{"formula": "Σ5(310) Ni boundary containing Hf solute", "xc": "PBE", "ideal work of adhesion [J/m²]": 4.41, "grain boundary segregation energy [eV per solute]": -1.76, "embrittlement potency [eV per solute]": -1.06, "ΔE_seg of the most weakly bound solute [eV]": -1.76}
{"formula": "Pt3LaB", "sg": "P4mm, tetragonal", "xc": "r²SCAN", "E_form [eV/atom]": -1.0}